Calculated properties

tetragonal Ag5FBr4 (I4/mmm) by GFN1-xTB (tight binding) -> conduction-band effective mass 0.87 mₑ
tetragonal Pb2HfSnO6 (P4/mmm) by DFT (PBEsol) -> V/N 14 A^3/atom